{"compound": "CoAgSi2", "space_group": "Pmn21", "method": "GGA-PBE", "formation energy per atom [eV/atom]": 0.03}
{"compound": "trigonal Sn2MoS2Se4", "space_group": "P-3m1, no. 164", "method": "GGA-PBE", "DOS within ~0.2 eV of EF [states/eV per atom]": 0.216}
{"compound": "La3Y3TaNbSe14", "space_group": "P1", "method": "revTPSS", "computed lowest direct bandgap [eV]": 0.747}
{"compound": "tetragonal Sr2AsF", "space_group": "P4/mmm, no. 123", "method": "SevenNet-l3i5 (machine-learned potential)", "C44 [GPa]": 13.05, "νH": 0.279, "polycrystalline longitudinal sound velocity [km/s]": 4.066, "polycrystalline transverse sound velocity [km/s]": 2.250, "elastic Debye temperature θD [K]": 250.3}